Simulation summary

Co₂AuCu₂In [P3m1, No. 156] (at 4 GPa) was studied in PBEsol, where its density of states N(E) averaged over approximately E_F ± 0.2 eV equals 1.019 states/eV per atom, its spin polarisation in the vicinity of the Fermi level equals -60.38 % and its largest on-site spin moment equals 1.117 Bohr magnetons.
Hg2Li2SrP2 [R-3m] was studied in LDA, where its density of states N(E) averaged over approximately E_F ± 0.2 eV equals 0.491 states/eV per atom.